r2SCAN+rVV10 gives the band of the Al-Cl stretch of Cl bonded to Al and Mo (mixed with the antisymmetric Mo-Cl stretch of Cl bonded to Al and Mo; Al-Mo stretch of Mo bonded to four Al and four Cl; 3 modes per cell) at the reacting site before the step MoCl4* → MoCl3* + Cl* (earlier: MoCl5 dissociates at its bond to Cl) on bare Al(111) (1.1 nm² cell) (remark: such values missed their lab check in r2SCAN+rVV10) a harmonic wavenumber of the lowest mode in the band of 324 cm⁻¹ and a ν̃_harm of the band's highest-wavenumber component of 334 cm⁻¹. r2SCAN meta-GGA gives interstitial O near the interfaces of the Hf0.5Zr0.5O2/SiO2/Si(001) structure (0.7 Å into the amorphous SiO2 from interface 2, the first interface of SiO2 with Hf0.5Zr0.5O2, bonded to 1 Hf + 2 Zr at charge 0, bonded to 1 Hf + 2 Si at charge -2) (remark: one site in one model; shallow levels aren't counted; its depth differs with its charge) an equilibrium charge state for any Fermi level position in the Si gap of -2 e. HSE06 at r2SCAN's lattice predicts that C on O's site next to Si on Hf's site in HfO2 (Pca21) (charge +4, at a 4-fold site of O, C1 symmetry, local vibrational mode: the 2nd highest of 5, mainly a stretch of O-C) (remark: its lab check passed, but had no case like this) has a harmonic wavenumber ν̃ of 1446 cm⁻¹. harmonic transition-state theory on RPBE//rev-vdW-DF2 predicts that the decomposition of surface-bound CHCCHC to 2 surface-bound CHC fragments on the Ir(100) facet has a log10 of the forward rate coefficient in s⁻¹ at 200 °C of -0.3, a log10 of the forward rate coefficient in s⁻¹ at 300 °C of 2.1, a log10 of the forward rate coefficient in s⁻¹ at 400 °C of 3.9 and a log10 of the reverse rate constant in s⁻¹ at 300 °C, per site at unit coverages of -1.2. ωB97M-V/SMD//B3LYP-D4 predicts that Ti-O bond breaking by H3PO4(aq) in TiO2 modeled as a Ti(OH)F2-OTi(OH)3 cluster (explicit solvation by 3 further H2O, 1 mol dm⁻³ etchant, mechanism in which the metal first coordinates the new ligand) (remark: this method missed its lab check; includes the metal's uptake of water; the metal may hold too few waters; forms with a further bridge, which can be much lower, were left out) has an electronic energy of the reactant complex relative to the isolated reactants of -110.0 kJ mol⁻¹, an electronic energy of the first transition state (Ti-O bond formation) relative to the separated reactants of -102.3 kJ mol⁻¹, a relative electronic energy of IM1 with the bond uncleaved and a new non-water group on the metal center (separated reactants as zero) of -148.0 kJ mol⁻¹, a second-transition-state electronic energy ΔE measured from the isolated reactants (Ti–O bond making) of -120.2 kJ mol⁻¹, an electronic energy, with respect to the isolated reactants, of the second intermediate with the bond unbroken and a new group other than H2O bound to the metal centre of -147.5 kJ mol⁻¹ and a ΔEel for separated reactants → TS3 (2 H transferred) of -86.7 kJ mol⁻¹. r2SCAN on HSE06 geometries predicts that Mg on Si's site in 3C-SiC (F-43m) (3C polytype, charge -1, spin 1/2, about C3v symmetry, nucleus: Si with 4 C at 1.88 to 1.89 Å, 3.38 Å from the atom with the most spin, mean of 3 alike) has a Voronoi atomic spin population ρ of -0.002 electrons. PBEsol on r2SCAN geometries gives Au migration by the interstitial mechanism in TaB2 (P6/mmm) (remark: not checked against measurements) an in-plane migration barrier, (001) plane of 4.00 eV, an upper bound on the migration barrier for three-dimensional diffusion of 5.15 eV, a highest saddle-point energy along the Au diffusion path relative to bulk Au of 12.94 eV, a true interstitial energy above the ground-state configuration on a host lattice site of 4.99 eV and a migration barrier for purely interstitial diffusion, without occupying a host lattice site of 0.20 eV. r2SCAN+rVV10//rev-vdW-DF2 gives the reaction Zr(N(CH3)2)4(g) + 2 SiH4(g) → ZrSi2(s) + 4 CH3NCH2(g) + 6 H2(g) (remark: this method missed its lab check, putting depositions too far uphill) an electronic energy change of the reaction, ΔE of 4.78 eV, a Gibbs free energy change at 200 °C for gaseous reactants and products each at 1 bar of -0.21 eV, a Gibbs free energy change at 300 °C for gaseous reactants and products each at 1 bar of -1.09 eV and a Gibbs free energy change at 400 °C for gaseous reactants and products each at 1 bar of -1.98 eV. HSE06 hybrid DFT gives C substituting for O, with H added, near the a-HfO2/a-InGaZnO4 interface (at a depth of 6.7 Å in amorphous InGaZnO4 from interface 1) (remark: one site in one model; one charge is only metastable; the glass itself may hold the carrier; the passivant doesn't stay bonded at the defect; includes a wider rearrangement of the stack; an unsure charge correction; its depth differs with its charge; this method missed its lab check) a +3/+2 CTL referenced to the VBM of amorphous InGaZnO4 of 3.14 eV. r2SCAN meta-GGA gives gallium in place of an ruthenium atom in amorphous Ru50Zr50 (mean of the per-site values) (remark: not checked against measurements; a learned potential made the glass; sites were chosen for an easy hop of the host's atom) an Em into a neighbouring V_Ru of 1.18 eV. r2SCAN+rVV10//rev-vdW-DF2 gives MoOCl4 adsorbed on Si-terminated Mo3Si(110) precovered with 5.2 I per nm² (1.35 nm² cell) (remark: the same calculation in rev-vdW-DF2 missed its lab check on clean surfaces; it binds differently on the clean surface) an adsorption energy penalty vs. the clean surface (positive = weaker binding) of 1.00 eV. ωB97M-V/SMD//B3LYP-D4 predicts that the intermediate in the aqueous cleavage of the Si-H bond of Si(SiH3)3-H (a cluster model of silicon) by HF (4 further explicit waters, etchant at 1 mol/L, associative path; at this point: adduct) has a Wiberg bond order between the central Si and the leaving H of 0.91, an IAO atomic charge at the Si centre of 0.34 e, an IAO charge on the leaving H of -0.14 e and a WBI of the newly formed Si–F bond of 0.25.